Simulation summary

DFT (r2SCAN) gives intermetallic Pd3Cu2Au8 (space group P2/m) an absorptive part ε2 of the interband dielectric function averaged from 800 to 2500 nm of 38. DFT (r2SCAN) gives ytterbium magnesium silicide (Yb2MgSi2) (space group P4/mbm) an absorptive part ε2 of the interband dielectric function averaged from 800 to 2500 nm of 23. DFT (r2SCAN) gives intermetallic Rh4CuGa3 (space group R-3m) an absorptive part ε2 of the interband dielectric function averaged from 800 to 2500 nm of 21. DFT (r2SCAN) gives V11Ir (space group Immm) an absorptive part ε2 of the interband dielectric function averaged from 800 to 2500 nm of 31. r2SCAN+rVV10 predicts that yttrium zirconium antimonide (YZrSb2) (space group R-3m) has an absorptive part ε2 of the interband dielectric function averaged from 800 to 2500 nm of 12. DFT (r2SCAN) predicts that Y3ScMg4 (space group P4/mmm) has an absorptive part ε2 of the interband dielectric function averaged from 800 to 2500 nm of 21. DFT (r2SCAN) predicts that GePd4Sc2Si (space group Amm2) has an absorptive part ε2 of the interband dielectric function averaged from 800 to 2500 nm of 28. r2SCAN+rVV10 predicts that lanthanum yttrium indium oxide (La2YInO) (space group P4/mmm) has an absorptive part ε2 of the interband dielectric function averaged from 800 to 2500 nm of 26. DFT (r2SCAN) predicts that lanthanum gold tin germanide (La2Au4SnGe3) (space group P-4m2) has an absorptive part ε2 of the interband dielectric function averaged from 800 to 2500 nm of 27. DFT (r2SCAN) gives intermetallic Li2PaPt2 (space group R-3m) an absorptive part ε2 of the interband dielectric function averaged from 800 to 2500 nm of 29. DFT (r2SCAN) predicts that intermetallic PdPt2Ag4 (space group R-3m) has an absorptive part ε2 of the interband dielectric function averaged from 800 to 2500 nm of 25. DFT (r2SCAN) predicts that PSbTiZr (space group P63mc) has an absorptive part ε2 of the interband dielectric function averaged from 800 to 2500 nm of 34. r2SCAN+rVV10 gives AsSe6Zr2 (space group C2/m) an absorptive part ε2 of the interband dielectric function averaged from 800 to 2500 nm of 6.3. DFT (r2SCAN) gives LuNiSn (space group Pnma) an absorptive part ε2 of the interband dielectric function averaged from 800 to 2500 nm of 21. DFT (r2SCAN) gives intermetallic TiMnSn (space group P63/mmc) an absorptive part ε2 of the interband dielectric function averaged from 800 to 2500 nm of 21. DFT (r2SCAN) predicts that intermetallic VRh4Pt4 (space group I4/mmm) has an absorptive part ε2 of the interband dielectric function averaged from 800 to 2500 nm of 90.